First-principles data

DFT (PBEsol) run on orthorhombic W3Cr5 in #38 finished: net moment = 0.00 μB per atom
DFT (PBEsol) run on rhombohedral W7Mo in #166 finished: net moment = 0.00 μB per atom
r2SCAN meta-GGA run on monoclinic Pt8Si2P in #12 finished: net moment = 0.00 μB per atom
r2SCAN meta-GGA run on orthorhombic CuScS2 in #62 finished: net moment = 0.00 μB per atom
HSE06+D3 run on PbMgI4 in P2/m finished: net moment = 0.00 μB per atom
r2SCAN meta-GGA run on CaCdO2 in R-3m finished: net moment = 0.00 μB per atom
r2SCAN meta-GGA run on triclinic Tl2Te3O7 in #2 finished: net moment = 0.00 μB per atom
r2SCAN meta-GGA run on orthorhombic ZnBeO2 in #33 finished: net moment = 0.00 μB per atom
r2SCAN0 run on triclinic Y16Al15MoO48 in #2 (remark: the magnetic order is undecided) finished: net moment = 0.04 μB per atom
r2SCAN meta-GGA run on cubic Ta4Ni2C in #227 finished: net moment = 0.00 μB per atom
r2SCAN meta-GGA run on scheelite LuVO4 finished: net moment = 0.00 μB per atom
HSE06 hybrid DFT run on orthorhombic CaY2Ge4O12 in #67 finished: net moment = 0.00 μB per atom
r2SCAN+rVV10 run on tetragonal MgZn4S5 in #82 finished: net moment = 0.00 μB per atom
r2SCAN+U run on monoclinic Sr7Cu8NiO16 in #8 (remark: the magnetic order is undecided) finished: net moment = 0.06 μB per atom
r2SCAN+rVV10 run on monoclinic Sr4Zr4O11 in #6 finished: net moment = 0.00 μB per atom
r2SCAN+rVV10 run on pyrite-type PtSb2 finished: net moment = 0.00 μB per atom
r2SCAN meta-GGA run on tetragonal Ni5Be3 in #123 (remark: the magnetic order is undecided) finished: net moment = 0.00 μB per atom
HSEsol run on monoclinic Be2Sn2AsP3 in #5 finished: net moment = 0.00 μB per atom
r2SCAN+rVV10 run on tetragonal CuZn2AlS4 in #121 finished: net moment = 0.00 μB per atom
HSEsol run on triclinic Pb11CuSn4Te16 in #1 finished: net moment = 0.00 μB per atom
r2SCAN+U run on tetragonal RbCuF4 in #140 finished: net moment = 0.00 μB per atom
r2SCAN meta-GGA run on L21 Co2FeGa finished: net moment = 1.29 μB per atom [observed: saturation moment per atom = 1.29 μB (at 4.2 or 5 K)]
r2SCAN+rVV10 run on orthorhombic BaNb2O6 in #51 finished: net moment = 0.00 μB per atom
r2SCAN meta-GGA run on Ca2BiO2(PO4) in Cmc21 finished: net moment = 0.00 μB per atom